First-principles data

With DFT-LDA, we obtain for the (110) surface plane of yttrium bismuth selenide (Y5Bi4Se) (I4/m) (film thickness 20.6 Å) an electronic density of states near the Fermi level (within about 0.2 eV) of 0.291 states/eV per atom.
With rMS-RPBEl, we obtain for a (110) film of CaP3 (about 11 Å thick, with As for the outermost P) an electronic density of states near the Fermi level (within about 0.2 eV) of 0.424 states/eV per atom.
Calculations on the (110) surface plane of tin selenide (Sn3Se4) (C2/m) (film thickness 3.8 Å) with r2SCAN meta-GGA yield a surface formation energy of 0.31 J/m^2.
Calculations on the neutral H_i defect in intermetallic Ti3Nb2 (I4/mmm) (supercell of 25 atoms) with r2SCAN meta-GGA yield an electronic density of states near the Fermi level (within about 0.4 eV) of 1.347 states/eV per atom.
Calculations on the neutral La_Pt defect in intermetallic LaPt (Cmcm) (La-rich environment, 24 atoms per supercell) with OFR2 (remark: doubtful: it includes the strain energy of another functional's geometry) yield a formation enthalpy of 1.02 eV.
With HSE06 hybrid DFT, we obtain for the (110) surface plane of intermetallic BaY2Ag3 (P4/mmm) (film thickness 7.9 Å) (remark: doubtful: it includes the strain energy of another functional's geometry) a surface formation energy of 0.78 J/m^2.
With MACE-MPA-0+D3(BJ) (machine-learned potential), we obtain for the neutral Br_i defect in BrIPb (R-3m) (24-atom supercell, referenced to the pure elements) a formation enthalpy of -0.35 eV.
With GGA-PBEsol, we obtain for the Rh_Co defect (6-fold site) in intermetallic Sc3Co2In4 (P-6) (substituted fraction x = 1/6) a substitution energy of -1.00 eV.
With r2SCAN meta-GGA, we obtain for the (001) surface plane of intermetallic Sc3Ag2Ga4 (C2/m) (film thickness 14.5 Å) an electronic density of states near the Fermi level (within about 0.2 eV) of 0.472 states/eV per atom.
With DFT-LDA, we obtain for Ge5S2Se2Te (Cm) a theoretical highest occupied to lowest unoccupied eigenvalue gap of 0.087 eV.
Calculations on MnSnSe4 (C2/m) with r2SCAN meta-GGA yield an electronic density of states near the Fermi level (within about 0.4 eV) of 0.226 states/eV per atom, a spin polarisation in the vicinity of the Fermi level of 34.42 % and a highest spin magnetic moment among all atomic sites of 3.447 Bohr magnetons.
With HSE06 hybrid DFT, we obtain for lanthanum palladium silicide (LaPdSi) (P63/mmc) (remark: doubtful: it includes the strain energy of another functional's geometry) a formation enthalpy of -1.04 eV atom⁻¹.
With GGA-PBEsol, we obtain for NO3Zr6 (R3) a volume per atom of 14.1 Å³/atom.
Calculations on the (010) surface plane of scandium indium nitride (ScIn4N5) (Cm) (film thickness 3.5 Å) with optB88-vdW (remark: doubtful: it includes the strain energy of another functional's geometry) yield a surface formation energy of 1.44 J/m^2.
Calculations on Sn2PbP2Se6 (P-3) with PET-OMAD-S (machine-learned potential) yield an isotropic shear modulus μ (Hill approximation) of 11.29 GPa, an E_VRH of 30.76 GPa, a C11 of 51.04 GPa, a C12 of 35.07 GPa, a C13 of 25.69 GPa and a C33 of 59.55 GPa.
With GGA-PBEsol, we obtain for intermetallic IrRh2CoAl4 (R-3m) (remark: without LO-TO splitting) a highest optical phonon frequency at Γ of 362 cm^-1.
With GGA-PBEsol, we obtain for the (100) surface of CrPd8 (I4/mmm) (4.1 Å film) (remark: not the ground state) a vacuum work function of 4.77 eV.
Calculations on the (100) surface plane of mercury zinc selenide (Hg2Zn3Se5) (Imm2) (film thickness 8.2 Å) with HISS yield a theoretical band gap Eg of 2.39 eV.
Calculations on the (110) surface plane of Ag2GeHgSe2Te2 (Fmm2) (film thickness 6.1 Å) with HSE06 hybrid DFT (remark: doubtful: the cells may differ in a second way, such as a distortion that only some of them made, so their differences needn't come from the stated change) yield a theoretical band gap Eg of 1.72 eV.
With HSEsol, we obtain for the neutral V_Zr defect in intermetallic ZrIn2Ga (I4/mmm) (supercell of 36 atoms) an electronic density of states near the Fermi level (within about 0.4 eV) of 0.287 states/eV per atom.
Calculations on Fe substituting for Ga in V8Ga2C3N3 (P-3m1) (16.7% Fe) with r2SCAN meta-GGA (remark: doubtful) yield an a-axis lattice constant of 2.923 Å, a cell length c of 22.36 Å, a mean distance between the dopant and its 12 nearest neighbours of 2.800 Å and an atomic volume change ΔΩ/Ω0 of 0.820 %.
Calculations on the Ag_Mg defect (4-fold site) in BMg3N3 (P4/mmm) (substituted fraction x = 1/24) with r2SCAN meta-GGA yield a net spin magnetic moment per cell of 0.926 Bohr magnetons and a highest spin magnetic moment among all atomic sites of 0.268 Bohr magnetons.
Calculations on a neutral Ca vacancy in CaMgF4 (C2/c) (24-atom cell) with HSE12s yield a theoretical largest Eg near the Fermi energy of 5.983 eV, a theoretical highest occupied to lowest unoccupied eigenvalue gap of 0.051 eV, a net spin magnetic moment per cell of 2 Bohr magnetons and a highest spin magnetic moment among all atomic sites of 0.503 Bohr magnetons.
Calculations on CoCu2Al2 (R3m) with GGA-PBEsol yield an electronic density of states near the Fermi level (within about 0.4 eV) of 0.635 states/eV per atom, a spin polarisation in the vicinity of the Fermi level of -28.63 % and a highest spin magnetic moment among all atomic sites of 0.910 Bohr magnetons.